DFT results

With r2SCAN, we obtain for the (100) face of Rh₄Mg₄Ca₅ (I4/m) (outermost layer a half layer of Ca, subsurface Rh) a work function of 3.13 eV.

Calculations on pyroxene-type GaBiO₃ with r2SCAN yield a distance between the nearest gallium and oxygen atoms of 1.85 Å and a distance between the nearest bismuth and oxygen atoms of 2.17 Å.

Calculations on interstitial Zn in scheelite-type ZnSrF₄ (in the growth limit that most favours this defect) with r²SCAN with HSE06 band edges (remark: further charges may be stable) yield an E_f(q = +2, E_F = E_VBM) of -8.36 eV, an E_f(q = +1, E_F = E_VBM) of -2.24 eV and an E_f(q = 0, E_F = E_VBM) of 2.40 eV.

With r2SCAN, we obtain for Mg2InSbN4 (Pmn21) a computed band gap of 1.54 eV.

With DD-RSH-CAM, we obtain for Li on Sr's site in α-Sr3(PO4)2 (R-3m) (site 6c at 0 0 0.21) (remark: further charges may be stable) an ε(0/−1) − E_v of 2.02 eV and an E_c − ε(0/−1) of 7.56 eV.

With r2SCAN, we obtain for the (001) face of MoZrO₅ (C2/c) (outermost layer a half layer of Zr, subsurface O) a surface energy γ of 0.64 J/m².

With r2SCAN, we obtain for NiNb4S8 (P63/mmc) a magnetic moment of 0.13 μ_B/atom.

With r²SCAN with HSE06 band edges, we obtain for a missing N atom in WScN₃ (P2₁/m) (2e site (0.78, 0.25, 0.76)) (remark: further charges may be stable) a zero-phonon energy for hole capture at a centre of charge +2 of 1.61 eV, a lattice relaxation energy for hole capture by the +2 charge state of 0.68 eV, a mean phonon energy ħω for hole capture at q = +2 of 49 meV, a Huang–Rhys factor (lower bound) for hole capture in the +2 charge state of 13.9, a classical barrier ΔE_b for non-radiative hole capture in the +2 charge state of 0.32 eV and a PL peak position for radiative hole capture by the +2 charge state of 0.93 eV.